Computed values

[r2SCAN+rVV10 with HSE06 band edges] CaMoO₄(112) [I4₁/a] deposited on CdS(112̄0) [P6₃mc]: valence offset (film less substrate) = -2.13 eV, conduction offset (film less substrate) = 0.50 eV
[r2SCAN+rVV10 with HSE06 band edges] LaGaO₃(110) [Pnma] deposited on Nb₂O₅(100) [C2/c]: valence offset (film less substrate) = -0.33 eV, conduction offset (film less substrate) = 1.07 eV
[r2SCAN+rVV10 with HSE06 band edges] AlF₃(011̄2) [R3̄c] deposited on GeSe(100) [Pnma]: valence offset (film less substrate) = -8.71 eV, conduction offset (film less substrate) = 0.71 eV
[r2SCAN+rVV10 with HSE06 band edges] GeAsSe(001) [Pnna] deposited on TeO₃(011̄2) [R3̄c]: valence offset (film less substrate) = 2.04 eV, conduction offset (film less substrate) = 1.17 eV
[r2SCAN+rVV10 with HSE06 band edges] MgSiAs₂(101) [I4̄2d] deposited on AgInS₂(101) [I4̄2d], lattice match 2 (remark: this method missed its lab check): valence offset (film less substrate) = 0.00 eV, conduction offset (film less substrate) = 0.30 eV
[r2SCAN+rVV10 with HSE06 band edges] I-42d MgGeAs2(110) on I-42d CuInSe2(110) (remark: not checked against measurements): valence offset (film less substrate) = 0.07 eV, conduction offset (film less substrate) = 0.84 eV
[r2SCAN+rVV10] Ga₂AsP(100) [P4̄m2] [zincblende (110)] deposited on CuGaSe₂(110) [I4̄2d] (remark: not checked against measurements): valence offset (film less substrate) = -0.20 eV, conduction offset (film less substrate) = 0.62 eV
[r2SCAN+rVV10 with HSE06 band edges] SrCN₂(011̄2) [R3̄m] deposited on CaSnO₃(101̄4) [R3̄]: valence offset (film less substrate) = 1.60 eV, conduction offset (film less substrate) = 1.20 eV